First-principles data

[HSE12s] V2CGe (R3m), (11-20) surface, film 8.8 angstroms in thickness (remark: doubtful: it includes the strain energy of another functional's geometry): surface energy γ = 2.5 J m⁻²
[MVS] Y2Ni3TiGe4 (C222): N(E) within ~0.4 eV of E_F = 0.451 states/eV per atom
[MACE-MPA-0 (machine-learned potential)] Nb10Si6C (P-31m), Va(Si)^×, 34-atom supercell, elemental reference states: energy of formation = 3.2 eV
[EAM (force field)] TiTaCu (P4/nmm), (100) surface, film 8.0 angstroms in thickness: surface energy γ = 1.9 J m⁻²
[DFT (r2SCAN)] Fe3Co3Pt2Ni2 (P4mm), (110) surface, 7.9 Å film: calculated bandgap = 0.0 eV
[DFT-LDA] HfZrTaS6 (P312), neutral Ta interstitial, 27-atom cell, from the pure elements (remark: doubtful: it includes the strain energy of another functional's geometry): energy of formation = -1.1 eV
[DFT (r2SCAN)] YRuSn3 (I4mm), (100) surface, film 9.3 angstroms in thickness (remark: doubtful: the cells may differ in a second way, such as a distortion that only some of them made, so their differences needn't come from the stated change): N(E) within ~0.2 eV of E_F = 0.506 states/eV per atom
[DFT (PBEsol)] Mg4Au2In (R-3m) (remark: without LO-TO splitting): highest phonon wavenumber at q = 0 (without LO–TO splitting) = 271 cm⁻¹
[DFT (PBEsol)] Pt5Ag4 (I4/mmm): formation energy = 0.0 eV per atom
[rVV10] laitakarite (Bi4Se3), Be(Bi) (3-fold site), on 1 of 16 sublattice sites: energy of substitution = 2.0 eV
[hybrid DFT (HSE06)] HfTiMo2N2 (Imma): formation energy = -1.1 eV per atom
[DFT (PBEsol)] Co2B (I4/mcm), P substituting for B, 1 in 8: N(E) within ~0.4 eV of E_F = 1.076 states/eV per atom, spin polarisation near the Fermi level = -44.82 %, total spin magnetic moment of the cell = 13.23 Bohr magnetons, largest single-site spin moment (m_max) = 0.938 Bohr magnetons
[DFT (r2SCAN)] Sc3Cu6Ga5 (C2/m), Va(Ga)^× (5-fold site), 28-atom supercell, elemental reference states: energy of formation = 1.9 eV
[r2SCAN+SOC] Y6CoSn2 (P31m) (remark: doubtful: the average over energy may be far from the value at the Fermi level itself, and can even change the other way): N(E) within ~0.4 eV of E_F = 1.098 states/eV per atom
[DFT (PBEsol)] PdPt3Te8 (R-3): formation energy = -0.3 eV per atom
[DFT (r2SCAN)] Nb2WSi3C6 (P3m1): a-axis lattice constant = 3.185 Å, lattice constant c = 16.39 Å
[rev-vdW-DF2] Ti3Nb2 (I4/mmm), (001) surface, film 14.5 angstroms in thickness (remark: doubtful: it includes the strain energy of another functional's geometry): surface energy γ = 1.8 J m⁻²
[PBEsol+DMFT] Pd3Ni3Ge2Si (P31m): maximum dynamically screened moment of a d shell in the paramagnetic state = 0.032 Bohr magnetons, max. d-shell μ_inst = 0.959 Bohr magnetons
[HSEsol] Ti2Mn2Co2SnGe (P-4m2): calculated bandgap = 1.0 eV
[DFT (PBEsol)] rock-salt hafnium mononitride (Fm-3m), Re(Hf), on 1 of 16 sublattice sites: N(E) within ~0.4 eV of E_F = 0.312 states/eV per atom
[MACE-MPA-0 (machine-learned potential)] Cd6Hg2PS7 (Imm2), large pair separation: pairwise interaction energy ΔE_int (positive = repulsive) = -0.259 eV
[PET-OMAD-S (machine-learned potential)] ordered BaSe0.8Te0.2 (Immm), (100) surface, film 7.0 angstroms in thickness: surface energy γ = 0.6 J m⁻²
[HSE12] TaSn2SSe5 (Cm), freestanding sheet, 2L: calculated bandgap = 0.0 eV
[DFT (r2SCAN)] MgRuO3 (P6_322): Debye temperature from elastic constants = 547.6 K